Compound	Space group	Functional	Result
monoclinic TaAlCa$_2$O$_6$	#12	DFT (r2SCAN)	splitting of the top two valence bands 0.21 eV
rhombohedral GdNa$_3$Br$_3$Cl$_3$	#146	r2SCAN+rVV10	main component V$_{zz}$ of the EFG tensor at Gd 1.12 ×10²¹ V/m²; EFG asymmetry parameter η at the Gd site 0.00; modulus of the gadolinium nuclear quadrupole coupling e²Qq/h 34.4 MHz; Gd NQR frequency ν$_{NQR}$ (highest line) 17.2 MHz; main component V$_{zz}$ of the EFG tensor at Br 7.61 ×10²¹ V/m²; EFG asymmetry parameter η at the Br site 0.76